Crystal & Symmetry & Functional & Refractive index at long wavelengths & Electronic permittivity & Refractive index at 589 nm & Birefringence at long wavelengths & Birefringence at 589 nm & Abbe number \\
\hline
As$_2$FeInO$_8$ & I$\bar{4}$m2 & r2SCAN+U shifted to the HSE06 gap & 1.98 & 3.90 & 2.03 & 0.126 & 0.133 & 21 \\
RbUV2O8 & P-3m1 & r2SCAN+U shifted to the HSE06 gap & 1.87 & 3.52 & 1.93 & 0.070 & 0.068 & 22 \\